Simulation summary

| Compound | Space group | System | Method | Remark | Result |
|---|---|---|---|---|---|
| InMg5 | #189 | In_{i}^{×} defect, 36-atom cell, Mg-rich | DFT-PBE | doubtful: it includes the strain energy of another functional's geometry | E_form 2.8 eV |
| Mg3Zn5Se6Te2 | P1 | - | DFT (LDA) | - | mean Mg–neighbor distance (4 nearest neighbors) 2.586 Å |
| Cd5S3Se2 (11-20) | #160 | 8.5 Å film | Stillinger-Weber (force field) | - | γ_surf 0.9 J/m2 |
| Si2TiV | #25 | - | TPSS | - | computed energy band gap 0.0 eV |
| Al2AsGa3Sb4 | #8 | - | DFT-PBEsol | - | hole effective mass (harmonic mean over directions) 0.091 mₑ; G_Hill 31.98 GPa; Hill Young's modulus EH 80.51 GPa; Poisson's ratio (Hill) 0.259; calculated Vickers hardness (empirical relation) 4.828 GPa |
| Ni2PdSb4 | #12 | - | WC | - | volume 20 Å^3/atom |
| Hf2TiSnS8 | P2/m | sheet, 1 layer | revPBE | - | E_vac − E_CBM 5.6 eV |
| NiO4Sn3 | - | ultrathin sheet | DFT-PBE | doubtful: the cell and its end members may not have kept one structure | mixing energy relative to isostructural SnO and NiO sheets -31.48 meV per atom |